Calculated properties

[r2SCAN+U] GaCr₂O₆ (No. 136): electrons per atom (filled shells, Ga 4s) = 0.5, band centre from the Fermi level (filled shells, Ga 4s) = -6.39 eV, electrons per atom (filled shells, Ga 4p) = 0.7, band centre from the Fermi level (filled shells, Ga 4p) = -4.62 eV, electrons per atom (filled shells, Cr 3d) = 3.9, band centre from the Fermi level (filled shells, Cr 3d) = -3.40 eV
[r2SCAN+rVV10] Pb₃GeBr₆Cl₂ (No. 12): electrons per atom (filled shells, Br 4p) = 5.3, band centre from the valence band top (filled shells, Br 4p) = -2.06 eV, electrons per atom (filled shells, Cl 3p) = 5.5, band centre from the valence band top (filled shells, Cl 3p) = -2.52 eV